DFT results

Calculations on a Ga atom (neighbours O at 1.83, 1.84 and 1.86 Å; nearest metal In at 2.94 Å; 1.67 Å from the defect) with the most spin in its sphere at an O vacancy (charge +1; the missing O was bonded to 2 In, 1 Ga and 1 Zn; nearest metals Ga at 1.7 Å, Zn at 2.0 Å, In at 2.5 Å, In at 2.9 Å and Ga at 3.2 Å) in amorphous InGaZnO4 of low density (5.53 g/cm³) with LAK on r2SCAN geometries (remark: a learned potential made the glass; this form is never the stable one in HSE06) yield a s-orbital spin population in the atom's PAW sphere of 0.071 electrons, a p-orbital spin population in the atom's PAW sphere of 0.080 electrons and a d-projected spin population within the atomic PAW sphere of 0.013 electrons.